Computed values

BaLa2ZnS5 (I4/mcm, No. 140), evaluated at temperature T = 600 K by r2SCAN -> frequency at which the normalised accumulated lattice thermal conductivity reaches 50% 38 cm⁻¹, frequency at which the normalised accumulated lattice thermal conductivity reaches 90% 138 cm⁻¹